Calculations on neutral O_i in Al3 As4 In3 Sb2 in Cm, #8 (36-atom host supercell, chemical potentials taken from the elemental phases) with r²SCAN yield a formation energy of -1.91 eV.
With HSE06, we obtain for neutral v_V (site 3 of 3) in K1 S8 V5 in C2/m, #12 (28-atom host supercell, chemical potentials taken from the elemental phases) (remark: doubtful: it includes the strain energy of another functional's geometry) a formation energy of 5.22 eV.
With optB88-vdW, we obtain for neutral V_Cd (site 1 of 2) in Cd1 Na1 S3 Sb1 in C2/c, #15 (24-atom host supercell, chemical potentials taken from the elemental phases) (remark: doubtful: it includes the strain energy of another functional's geometry) a formation energy of 3.07 eV.
Calculations on neutral Pt_Ni in Ni1 O6 Pt1 Sr2 in R-3, #148 (40-atom host supercell, chemical potentials taken from the elemental phases) with LDA (remark: doubtful: it includes the strain energy of another functional's geometry) yield a formation energy of 0.26 eV.
With r²SCAN, we obtain for neutral Al_Se in Al1 F1 O4 Se1 in P-1, #2 (28-atom host supercell, chemical potentials taken from the elemental phases) (remark: doubtful) a formation energy of -0.49 eV.
With PET-MAD-S 1.6 (machine-learned potential), we obtain for neutral V_Ta in Nb1 P2 Si2 Ta1 in P4mm, #99 (24-atom host supercell, chemical potentials taken from the elemental phases) a formation energy of 4.06 eV.
With HSE06, we obtain for neutral Cu_i in 4H-GeC in P63mc, #186 (32-atom cell, Ge-rich growth conditions) (remark: doubtful: it includes the strain energy of another functional's geometry) a formation energy of 6.21 eV.
Calculations on neutral Ga_As (next to 2 Al and 2 Ga) in Al5 As2 Ga1 P4 in Cm, #8 (36-atom host supercell, chemical potentials taken from the elemental phases) with r²SCAN (remark: doubtful) yield a formation energy of 2.99 eV.
Calculations on a neutral O vacancy (next to 4 Ni and 2 Zn) in Ni4ZnO5 in C2/m (30-atom cell, from the pure elements) with r²SCAN (remark: not the ground state) yield a formation energy of 4.33 eV.
Calculations on neutral As_Si (site 1 of 2) in As1 Si5 Y8 in I-4, #82 (28-atom host supercell, chemical potentials taken from the elemental phases) with HSE06 (remark: doubtful: it includes the strain energy of another functional's geometry) yield a formation energy of -1.39 eV.
With PBEsol, we obtain for neutral Mg_Cd (site 3 of 3) in Cd3 Mg3 S5 Te1 in Cm, #8 (36-atom host supercell, chemical potentials taken from the elemental phases) a formation energy of -1.53 eV.
With PET-OMat-S (machine-learned potential), we obtain for neutral Ir_Zr in Ir3 Pt1 Si4 Zr2 in P-4m2, #115 (40-atom host supercell, chemical potentials taken from the elemental phases) a formation energy of 3.50 eV.